compound & case & functional & remark & result \\
\hline
α-cristobalite SiO$_2$(101) surface with 4.9 single silanol groups per nm² & Mg atom (bonded to 4 N, and to O of the surface) of intact adsorbed bis(N,N'-diisopropylacetamidinato)magnesium, θ = 0.61 nm⁻² & PBEsol ΔSCF on r²SCAN+rVV10 geometries & not checked against measurements; at best metastable, as a reacted form is lower & core-level Mg 2p3/2 binding-energy shift (relative to Mg bonded to 4 N in gaseous Mg(iPr-amd)2) 0.81 eV \\
bare monoclinic HfO2(-111) & Mg atom (bonded to 3 C, and to 3 O of the surface) of intact adsorbed MgCp2, coverage 0.76 per nm² & r²SCAN ΔSCF on r²SCAN+rVV10 geometries & not checked against measurements; partly dissociated, with a bond stretched by over 18% & Mg 2p3/2 binding energy shift with respect to the Mg atom bonded to 10 C in MgCp2 vapour -1.23 eV; initial-state part of the Mg 2p3/2 shift (relative to Mg bonded to 10 C in gaseous MgCp2) 0.09 eV; final-state (screening) part of the Mg 2p3/2 shift (relative to Mg bonded to 10 C in gaseous MgCp2) -1.32 eV \\
β-Si$_3$N$_4$(0001) surface with 6.0 OH and 6.0 NH groups per nm² & Mg atom (bonded to 10 C, and to O of the surface) of intact adsorbed MgCp2, θ = 0.67 nm⁻² & HSE06 ΔSCF on r²SCAN+rVV10 geometries & not checked against measurements; the surface is metastable, as it has a lower form & Mg 2p3/2 binding energy shift with respect to the Mg atom bonded to 10 C in MgCp2 vapour -0.23 eV \\
clean MgO(100) & surface Mg atom (bonded to 5 O, and to O of the adsorbate; 0.1 Å above the adsorbate-free surface's top heavy atom; one of 4 alike) beside intact adsorbed Si(OEt)4, θ = 0.71 nm⁻² & PBEsol ΔSCF on r²SCAN+rVV10 geometries & its lab check passed, but had no case like this & Mg 2p3/2 BE shift from the substrate signal 0.60 eV \\